Simulation summary

rev-vdW-DF2//r2SCAN+rVV10 run on (2×1)-reconstructed Si0.5Ge0.5(100) with each dimer atom capped by one Cl, reaction Cl* + AsH3 → AsH2* + HCl, supercell area of 1.22 nm² (remark: r2SCAN+rVV10 missed its lab check on barriers; one random arrangement of the alloy) finished: activation energy from the adsorbed state = 0.99 eV, ETS − E(separated reactants) = 0.85 eV
RPBE//r2SCAN+rVV10 run on GaF3(01-12) at its fivefold site, ligand transfer F* + HCl → Cl* + HF, which hands Cl to a top Ga atom (originally bonded to 5 F), 2.01 nm² cell (remark: r2SCAN+rVV10 missed its lab check on barriers; a higher saddle may lie on the way; no saddle was found; the ligand ends on another atom) finished: Ea from the initial state of the path = 0.24 eV
r2SCAN+rVV10 run on otherwise hydrogen-covered (0001) face of 4H-SiC with bilayer steps, reaction SiHCl3(g) → SiCl3* + H* (dissociative adsorption; SiCl3 goes to the C atom and H to the Si atom) at an atom of a step's edge and the lower terrace's nearest (bare C and bare Si), surface supercell of 2.62 nm² (remark: this method missed its lab check on barriers) finished: activation barrier relative to the adsorbed state = 0.21 eV, saddle-point energy relative to the separated reactants = -0.17 eV, barrier for the reverse reaction = 2.37 eV, overall kinetic barrier (largest cumulative energy climb between any state and a later one) = 0.21 eV
optB88-vdW//r2SCAN+rVV10 run on amorphous TiO2 with 4.1 OH per nm², reaction O-H* + HfCp2Me2 → O-Hf(C5H5)2Me* + CH4 (HfCp2Me2 = bis(cyclopentadienyl)dimethylhafnium), 1.46 nm² cell (remark: r2SCAN+rVV10 missed its lab check on barriers; one patch of a glass that a learned potential made) finished: activation energy from the adsorbed state = 0.29 eV, ETS − E(separated reactants) = -0.96 eV